Computed values

According to r²SCAN, the oxygen vacancy with an added hydrogen atom near the interface of SiO2 deposited on the polar faces of GaN (GaN(000-1)/a-SiO2, N face, interface 2, distance 1.4 Å into a-SiO2) (remark: one site in one model; the passivant doesn't stay bonded at the defect; this method missed its lab check) has a O-H bond length (charge state +3) of 1.042 Å, a harmonic O-H stretch wavenumber (charge state +3) of 2329 cm-1, an anharmonic O-H stretch wavenumber (charge state +3) of 1786 cm-1, a harmonic O-D stretch wavenumber (charge state +3) of 1696 cm-1 and an anharmonic O-D stretch wavenumber (charge state +3) of 1389 cm-1. According to r²SCAN, N on O's site with added H near the interface of amorphous SiO2 on amorphous InGaZnO4 (model 2) (in the amorphous InGaZnO4, 1.5 Å away from interface 1) (remark: one site in one model; the passivant doesn't stay bonded at the defect; its depth differs with its charge; this method missed its lab check) has a O-H bond length (charge state +6) of 0.972 Å, a harmonic O-H stretch wavenumber (charge state +6) of 3671 cm-1, an anharmonic O-H stretch wavenumber (charge state +6) of 3501 cm-1, a harmonic O-D stretch wavenumber (charge state +6) of 2673 cm-1 and an anharmonic O-D stretch wavenumber (charge state +6) of 2581 cm-1.